a short-circuited TiN(111)/Al0.67Sc0.33N(0001)/TiN(111) capacitor with a wurtzite film and Ti-terminated electrodes (8 cation planes thick, ordered alloy with zigzag chains of the rarer cation, rock-salt TiN strained to fit the film, abrupt single-domain model, polarized from bottom to top, with one N vacancy in the layer of cation plane 3 from the bottom, one per 55 Å², neutral cell) was studied in PBEsol on r2SCAN+rVV10 geometries (remark: not checked against measurements; the electrode is strained by up to 5.6%), where its vacancy formation energy E_f (N2 reference at 0 K, no correction) equals 4.39 eV. an MFM capacitor at V = 0 (film: Pca21 HfO2 (111), both electrodes: Ru (0001)) (6 cation planes thick, hcp Ru strained to fit the film, abrupt single-domain model, polarization counted from cubic fluorite, polarized from bottom to top, with one O vacancy just above cation plane 5 from the bottom (by its place in the cubic fluorite), on a site that is fourfold in the bulk, one per 45 Å², neutral cell) was studied in PBEsol with a finer k-mesh on r2SCAN+rVV10 geometries (remark: not checked against measurements; includes a slide or shear of the stack), where its vacancy formation energy E_f (O2 reference at 0 K, no correction) equals 5.81 eV. Within LDA on r2SCAN+rVV10 geometries, a wurtzite-phase Al0.67Sc0.33N(0001) layer between two molybdenum (110) contacts held at the same potential (8 cation planes thick, ordered alloy with zigzag chains of the rarer cation, bcc Mo strained to fit the film, abrupt single-domain model, polarized from bottom to top, with one N vacancy in the layer of cation plane 6 from the bottom, one per 83 Å², neutral cell) (remark: not checked against measurements) is found to have a vacancy formation energy E_f (N2 reference at 0 K, no correction) of 4.62 eV.